formula  space group  system  functional  remark  E_vac − EF [eV]
tetragonal Hf₃Ge₂(100)  P4/mbm  3.6 Å slab  DFT (PBEsol)  -  3.98
orthorhombic WMo₂(010)  Fmmm  11.1 Å slab  rev-vdW-DF2  -  4.80
monoclinic PdCu₅(100)  C2/m  12.7 Å slab  DFT (PBEsol)  -  4.93
CuSnO2  P4mm  sheet, 2 layers  DFT-LDA  doubtful  5.00